r2SCAN+rVV10 run on hexagonal NbN(10-10)/PdSb2(100) interface finished: work of interfacial separation = 0.98 J/m^2, minimum interfacial distance = 2.14 Å, work function of NbN minus that of PdSb2 = 0.97 eV
r2SCAN+rVV10 run on CaAg(010)/hexagonal CdS(10-10) interface finished: minimum interfacial distance = 2.68 Å, dipole-induced potential shift at the interface = -1.55 eV
r2SCAN+rVV10 run on F-43m InP(111)B on R3m InSe(0001) finished: work of interfacial separation = 0.35 J/m^2, minimum interfacial distance = 2.69 Å, dipole-induced potential shift at the interface = 0.32 eV
r2SCAN+rVV10 run on P21/m Ir4Si5(001) on Pmmn Cu3Al(001) finished: work of interfacial separation = 2.88 J/m^2, minimum interfacial distance = 2.26 Å, work function of Ir4Si5 minus that of Cu3Al = 0.23 eV